crystal; space group; system; theory; remark; result; expt.
Ag₃Rb₂FrSb₂; R3̄m, no. 166; -; PBEsol; -; "computed widest gap near the Fermi level 1.084 eV; computed gap between filled and empty levels 1.084 eV"; -
VS₂; P4₂/mnm, no. 136; -; PBEsol; -; "density of states within about 0.4 eV of the Fermi level 0.750 states/eV per atom; elastic constant C11 88.55 GPa; elastic constant C12 192.7 GPa; elastic constant C13 65.34 GPa; elastic constant C33 188.8 GPa; elastic constant C44 74.69 GPa"; -
Cu₂MgSiS₄; Pmn2₁, no. 31; W_Cu defect, 1/8 substitution; r²SCAN; -; "net spin moment of the cell 1 μB; largest spin moment on one atom 0.496 μB"; -
NaLuSe2; R-3m; (11-20) surface, 10.0 Å film; TM; doubtful: it includes the strain energy of another functional's geometry; surface energy 0.9 J/m2; -
Na2ScO6I; R-3; Br substituting for I, 1 in 4; MACE-MPA-0 (machine-learned potential); -; substitution energy 4.5 eV; -
ZrMg₂O₄; C2/m, no. 12; -; r²SCAN; -; mean electron mass 0.83 m_e; -
AuMn₂N; R3̄m, no. 166; (112̄0) face, 7.2 Å thick film; r²SCAN; -; work function 4.3 eV; -
SnVSe₄; -; S_Se defect (next to 2 Sn and 1 V) in a sheet, doped with 4.17% sulfur; r²SCAN; -; mean distance from the doped site to its 3 nearest neighbours 2.519 Å; -
ordered Hf₂Zr₀.₅Ti₀.₅N₂O₃; Cm, no. 8; -; PBEsol+DMFT; -; "largest lasting moment of a d shell in the paramagnet 0.037 μB; largest instantaneous moment of a d shell 1.242 μB"; -
AlSc₂YN₄; C2/m, no. 12; -; r²SCAN; -; "lattice constant a 10.58 Å; lattice constant b 3.188 Å; lattice constant c 5.576 Å"; -
ordered Hf₀.₅Zr₁.₅N; Amm2, no. 38; -; HSE06; -; computed band gap 0.0 eV; -
ordered In₀.₃₇₅Ga₀.₆₂₅Se₀.₇₅S₀.₂₅; Pm, no. 6; V_Se× defect (site 5 of 6), vs. pure elements, 32 atoms/cell; r²SCAN+D3(BJ); -; defect formation energy 2.3 eV; -
Mo2IrRh; Pmm2; -; LDA; -; density of states within about 0.4 eV of the Fermi level 0.766 states/eV per atom; -
Ag2BiInS4; Pmn21; Cl substituting for S (site 2 of 3), 12.5% Cl; HSE06; -; "computed widest gap near the Fermi level 1.432 eV; computed gap between filled and empty levels 0.000 eV"; -
V₂CaO₆; C2/m, no. 12; Ta_Ca defect, doped with 16.7% tantalum; PBEsol; -; "net spin moment of the cell 3 μB; largest spin moment on one atom 0.512 μB"; -
2H-SiC; P63mc; -; SCAN0; -; "computed widest gap near the Fermi level 4.137 eV; computed gap between filled and empty levels 4.137 eV"; band gap 3.3 eV (2H)